Simulation summary

Within r2SCAN, W substituting for In close to the interface between amorphous Al2O3 and bixbyite In2O3(001) (site in bixbyite In2O3, depth 6.6 Å, origin at interface 1) (remark: one site in one model; shallow levels aren't counted) is found to have a lowest-energy charge state throughout the gap of In2O3 (bixbyite) of 3 e.